Simulation summary

At the r2SCAN on HSE06 geometries level, Se_O in baddeleyite (zirconium oxide) (charge -1, spin 1/2, on the O site with 3 Zr at a mean 2.09 Å, about C1 symmetry, nucleus: Zr with 7 O at 2.06 to 2.31 Å, 5.59 Å from the atom with the most spin) (remark: hardly checked against measurements for such a metal; much of the isotropic part may be the PAW potential's error; the isotropic part is numerically unsure by about 3 MHz; the orbital term is left out, and may be large; the isotropic part lacks core polarization; in a test radical the isotropic part was over 25% off the all-electron value) shows an isotropic ⁹¹Zr HFCC of -4.23 MHz. At the r²SCAN level, Ga-substituted ZnSe (F-43m, 1.56% Ga occupancy on the Zn site, 3.4×10²⁰ cm⁻³) (neutral dopants in a periodic supercell, lattice constants fixed at the undoped r2SCAN values, -43m site symmetry) (remark: not checked against measurements) shows a ⟨dNN⟩ around Ga of 2.498 angstrom, an off-site displacement of the gallium atom of 0.00 angstrom and a mean undoped-host bond length at the substitution site of 2.454 angstrom. At the HSE06 on r2SCAN geometries level, an O atom (bonded to 3 In and 1 Ga; 3.62 Å from the defect) at an O vacancy (charge +2; the missing O was bonded to 2 In and 1 Ga; nearest metals Ga at 2.0 Å, In at 2.2 Å, In at 2.5 Å, Ga at 3.3 Å and Zn at 3.6 Å) in a-InGaZnO (In:Ga:Zn = 2:1:2) (remark: such values missed their lab check; a learned potential made the glass; includes a lasting rearrangement of the glass) shows a ¹⁷O quadrupole coupling C_Q (eQV_zz/h) of 2.55 MHz. According to r²SCAN, Ir_Si in diamond cubic elemental silicon [Fd-3m] (N↑ − N↓ equivalent to 1 μB at q = 0 and 0 μB at q = -1) (remark: one charge would lose its carrier to a band) has a configuration coordinate displacement ΔQ for the 0/-1 transition of 2.09 amu^½ Å and a maximum atomic displacement between charge states 0 and -1 of 0.11 angstrom. According to LC-ωPBE-D3(BJ)/SMD//B3LYP-D4, the reaction of Sc(OH)2(H2O)–OSc(OH)2(H2O) (model compound for Sc2O3) with HF and the H3O⁺ ion that cleaves the Sc–O linkage in water (reactants plus 3 explicit H2O, preformed etchant complex conc. 1 M, incoming group attaches to the metal first) (remark: this method missed its lab check; the change with temperature is unreliable; the metal has fewer neighbors than in many solids, so may react far more easily than its film; the metal may hold too few waters; ωB97M-V's barriers on metals are below measured ones; forms with a further bridge, which can be much lower, were left out) has a log10 k (Eyring, per bond, k in s⁻¹, 80 °C, 1 M preassociated etchant) of 5.8. At the HSE06 level, Fe_Ga–Sn_Ga in wurtzite gallium(III) nitride [P6_3mc] (most stable geometry for each charge state) (remark: not checked against measurements) shows a lowest principal elastic dipole moment at charge 0 (positive sign: defect expands the lattice) of 9.4 eV, a median of the three elastic dipole tensor eigenvalues for the defect with charge 0 (positive when the crystal tends to expand) of 11.6 eV and a largest eigenvalue of the defect force-dipole tensor at charge 0 (positive when the defect expands the lattice) of 12.5 eV. At the r2SCAN+rVV10 on rev-vdW-DF2 geometries level, an ordered monolayer of the thiol C4H10S (R-SH → RS* + ½ H2, R = butyl) on pristine Nb(110) (remark: not checked against measurements; a small difference, which magnifies errors) shows a differential reaction energy per molecule from 3.72 to 4.34 molecules/nm² (negative = favorable) of -3.3 eV and a differential reaction energy per molecule from 4.34 to 5.21 molecules/nm² (negative = favorable) of -2.0 eV. At the rev-vdW-DF2 level, an ordered monolayer of the alcohol C12H26O (R-OH → RO* + ½ H2, R = dodecyl) on bare Ag(111) (5.56 molecules per nm², 2 per cell) (remark: not checked against measurements) shows an average reaction energy per adsorbate (uncoated surface and gas as reference, negative = favourable) of -0.66 eV, an area-normalized reaction energy with respect to the uncoated substrate and the vapor (negative values favorable) of -3.7 eV/nm² and a work function of the surface without the monolayer of 4.77 eV. According to r2SCAN+rVV10, the band of the bend of OH bonded to Si (mixed with the Si-O stretch of OH bonded to Si; the lower in wavenumber of 2 such; one mode per cell) at the reacting site before the step O-HfCl3* + NH3 → O-HfCl2(NH2)* + HCl (earlier: HfCl4 binds at O-H and loses Cl as HCl) on α-cristobalite SiO2(101) slab bearing 4.9 single silanols (≡Si-OH) per square nanometer of surface (1.6 nm² supercell) (remark: not checked against measurements) has an absolute IR intensity A per cell (E-field perpendicular to the surface) of 98 km/mol. According to TASK on r2SCAN+rVV10 geometries, an MFM capacitor at V = 0 (film: Pca21 Hf0.5Zr0.5O2 (001), both electrodes: W (110)) (8 cation planes thick, ordered alloy, bcc W strained to fit the film, abrupt single-domain model, polarization counted from cubic fluorite, with Mo in place of the metal of the electrode's first plane at its top interface, at the top electrode) (remark: the same calculation in r2SCAN+rVV10 missed its lab check; includes any change in the interface's bonding) has a change in electron Schottky barrier height on polarization reversal (P away from minus toward the electrode) of 0.02 eV. According to optB88-vdW//rev-vdW-DF2, the reaction N2O* → NO* + N* on Ru(0001) precovered with 1.3 DMPD per nm² (1.59 nm² cell, dmpd: 2,4-dimethylpentadienyl) (remark: not checked against measurements) has a reaction energy E_rxn, non-interacting separate adsorbates of -2.07 eV. At the HISS level, W_Hf in ferroelectric orthorhombic hafnium dioxide (N↑ − N↓ equivalent to 1 μB at q = -3 and 0 μB at q = -4) (remark: this method missed its lab check) shows a transition level ε(-3/-4) measured from the VBM of 6.30 eV and a transition level ε(-3/-4) measured down from the CBM of 0.67 eV.